DFT results

We ran r2SCAN meta-GGA on LiBaScF6 in P-31c and found that its mean Bader charge (Li) is 0.92 e, its mean Bader charge (Ba) is 1.77 e, its mean Bader charge (Sc) is 2.23 e and its mean Bader charge (F) is -0.82 e. We ran HSE06 hybrid DFT on CsNaHgSe2 in Cmme and found that its theoretical band gap is 2.86 eV. When NaSr3IrO6 in R-3c is calculated with r2SCAN meta-GGA, the mean electron effective mass is 3.60 electron masses. We ran r2SCAN meta-GGA on La5Si2As in I4/mcm (remark: metallic, and in good metals electrons carry most of the heat) and found that its bulk over shear modulus is 2.02, its longitudinal sound speed is 3.87 km/s, its transverse sound speed is 2.11 km/s, its mean sound speed is 2.36 km/s, its Debye temperature is 230 K and its minimum lattice thermal conductivity is 0.49 W/(m K).